First-principles data

Calculations on Mg2Hf2SbAs [Cmcm, #63] (+0.5% biaxial strain in the (001) plane) with HSE yield a calculated VBM–CBM gap of 0.0 eV.